Simulation summary

Within r²SCAN+rVV10, the Ta₃SnB (010) surface (Cmcm, orthorhombic) is found to have a surface energy per unit area of 0.55 J/m2. Within r2SCAN, the K₇LiSc₈Cl₁₆F₁₆ (001) surface (Fmm2, orthorhombic) is found to have a surface energy per unit area of 0.29 J/m2. Within r2SCAN, the LiLu₂Ru (100) surface (Fm3̄m, cubic) is found to have a surface energy per unit area of 1.13 J/m2. Within r²SCAN+rVV10, the BeInF₃ (010) surface (Pbca, orthorhombic) is found to have a surface energy per unit area of 0.31 J/m2. Within PBE, the BaPb₃ (221) surface (Pm3̄m, cubic) is found to have a surface energy per unit area of 0.41 J/m2. the LiBaPt (101̄1) surface (P6₃/mmc, hexagonal) was studied in PBE, where its surface energy per unit area equals 0.52 J/m2. the Er₃Pt₂ (21̄1̄6) surface (R3̄, rhombohedral) was studied in r2SCAN, where its surface energy per unit area equals 1.19 J/m2. Within r²SCAN+rVV10, the LaGeTe (112) surface (I4/mmm, tetragonal) (remark: perhaps lowered by a distortion) is found to have a surface energy per unit area of 0.30 J/m2. Within r2SCAN, the layered lithium cobalt oxide (101̄7) surface (treated as non-magnetic) is found to have a surface energy per unit area of 1.46 J/m2. the NaBaHTe (112̄0) surface (P6̄m2, hexagonal) was studied in r²SCAN+rVV10, where its surface energy per unit area equals 0.45 J/m2. The (202̄1) surface of silver aluminum sulfide (AgAlS₂) (P3m1, trigonal) was studied in r²SCAN+rVV10, where its surface energy per unit area equals 0.58 J/m2. Within r2SCAN, the (10-13) surface of PtTl (P6/mmm) is found to have a surface energy per unit area of 0.70 J/m2. the Ba₂La₇In₃O₃ (010) surface (Cmmm, orthorhombic) was studied in PBE, where its surface energy per unit area equals 0.55 J/m2. the ThNH (100) surface (Pnma, orthorhombic) was studied in r²SCAN+rVV10, where its surface energy per unit area equals 1.35 J/m2. Within r²SCAN+rVV10, the Th₂SbN₂ (001) surface (I4/mmm, tetragonal) is found to have a surface energy per unit area of 1.17 J/m2. Within r2SCAN, the (116) surface of TbTc2Si2 (I4/mmm) is found to have a surface energy per unit area of 1.83 J/m2. Within r2SCAN, the (110) surface of AlAcO3 (Pm-3m) is found to have a surface energy per unit area of 1.77 J/m2. the ThIrSn₃ (110) surface (I4mm, tetragonal) was studied in r²SCAN+rVV10, where its surface energy per unit area equals 0.77 J/m2. Within r2SCAN, the RaCuSi (110) surface (P2₁3, cubic) is found to have a surface energy per unit area of 0.65 J/m2. Within r²SCAN+rVV10, the chalcopyrite copper iron sulfide (114) surface (remark: may be polar) is found to have a surface energy per unit area of 0.95 J/m2. Within r²SCAN+rVV10, the (20-1) surface of Ce7N8Te2 (C2/m) is found to have a surface energy per unit area of 0.87 J/m2. the La₂PtAu (331) surface (Fm3̄m, cubic) was studied in r²SCAN+rVV10, where its surface energy per unit area equals 1.04 J/m2. the Ba₂PdH (111) surface (Fd3̄m, cubic) was studied in r2SCAN, where its surface energy per unit area equals 0.40 J/m2. Within r2SCAN, the ScRh₃B₂ (101̄0) surface (P6/mmm, hexagonal) is found to have a surface energy per unit area of 2.03 J/m2.